Computed values

According to TASK, S at the O site near the interface of a-HfO2 on ML WS2 (z = 1.3 Å into a-HfO2 (z = 0 at interface 1), bonding neighbors: 3 Hf) (remark: one site in one model; includes a wider rearrangement of the stack; the same calculation in HSE06 missed its lab check) has a thermodynamic charge transition level ε(+2/0) relative to the valence band maximum of monolayer WS2 of 0.36 eV.